First-principles data

Q: What does DFT (PBEsol) give for Pd7B3 (P6_3mc, No. 186)?
A: The ΔE_f is -0.29 eV/atom.

Q: What does r2SCAN meta-GGA give for 12R-Cs2NaAlF6?
A: The ΔE_f is -3.44 eV/atom.

Task: estimate the r2SCAN meta-GGA result for Ga7Sn8RuF40 (P-1, No. 2).
Answer: ΔE_f -2.61 eV/atom

Q: What does r2SCAN+rVV10 give for CaIn2P2 (P6_3/mmc, No. 194)?
A: The ΔE_f is -0.77 eV/atom.

Q: What does r2SCAN meta-GGA give for Sn8Ge15RuO48 (P1)?
A: The ΔE_f is -1.70 eV/atom.

Task: estimate the r2SCAN meta-GGA result for calcium magnesium oxide (CaMgO2) (R-3m, No. 166).
Answer: ΔE_f -3.00 eV/atom

Q: What does r2SCAN meta-GGA give for LaCo3Si2 (Imma)?
A: The ΔE_f is -0.51 eV/atom.

Task: estimate the BEEF-vdW result for CaGdO2 (R-3m, No. 166).
Answer: ΔE_f -2.88 eV/atom

Q: What does HSEsol give for Cs7RbHg4Ge4Te16 (F222)?
A: The ΔE_f is -0.63 eV/atom.

Task: estimate the r2SCAN meta-GGA result for KCaP3O9 (P-6c2).
Answer: ΔE_f -2.63 eV/atom

Q: What does r2SCAN meta-GGA give for LaZnSbO (P4/nmm, No. 129)?
A: The ΔE_f is -1.95 eV/atom.

Task: estimate the r2SCAN meta-GGA result for HfV2O7 (Pa-3).
Answer: ΔE_f -2.92 eV/atom